Computed values

formula  space group  case  functional  result
Ba2Si5N8  Pmn2_1, orthorhombic  O-for-N substitution (O_{N}), site 2a at 0 0.8 0.84  HSE  E(0/+1) - E_VBM 3.94 eV; E_CBM - E(0/+1) 0.19 eV
Ba3Zr2TiO9  P-3m1, trigonal  (01-11) surface plane, Ba3O3-terminated, with Zr2TiO6 beneath, from the bulk band edges  HSE  ionization potential 4.3 eV